| Crystal | Symmetry | Method | Remark | Result |
|---|---|---|---|---|
| monoclinic NaSbS | #11 | TASK | doubtful | mh* (harmonic average over directions) 0.181 m₀ |
| monoclinic Tl2LaAcS4 | #10 | optB86b-vdW | - | mh* (harmonic average over directions) 0.429 m₀ |
| monoclinic NbScMg2O6 | #12 | r2SCAN+D3(BJ) | - | mh* (harmonic average over directions) 1.174 m₀ |
| rhombohedral potassium trithioantimonate(III) (K3SbS3) | #160 | PBEsol | doubtful | mh* (harmonic average over directions) 1.359 m₀ |
| hexagonal ScCsO2 | #194 | WC | - | mh* (harmonic average over directions) 0.999 m₀ |
| In2Ga5P4As3 | Cm | LDA | - | mh* (harmonic average over directions) 0.112 m₀ |
| rhombohedral SnSrLa2O6 | #148 | PBEsol | - | mh* (harmonic average over directions) 1.186 m₀; Voigt–Reuss–Hill shear modulus 47.80 GPa; Hill-averaged Young's modulus 122.8 GPa; elastic modulus C11 204.4 GPa; elastic modulus C12 91.71 GPa |
| trigonal TiSi2C3 | #156 | HLE17 | - | mh* (harmonic average over directions) 0.744 m₀ |
| rhombohedral Lu4Sr2BaO9 | #146 | r2SCAN+D3(BJ) | - | mh* (harmonic average over directions) 1.214 m₀; highest Γ-point phonon frequency of the simulation cell 704.8 1/cm; enthalpy of mixing ΔH_mix from the R3 end members Ba3Lu4O9 and Sr3Lu4O9 -13.01 meV/atom |
| monoclinic ThBaRb2S4 | #10 | PBEsol | doubtful | mh* (harmonic average over directions) 1.008 m₀ |
| monoclinic TiLu2O5 | #15 | r²SCAN | doubtful | mh* (harmonic average over directions) 3.257 m₀ |
| trigonal HgPb2SSe2 | #156 | r²SCAN | doubtful | mh* (harmonic average over directions) 0.261 m₀ |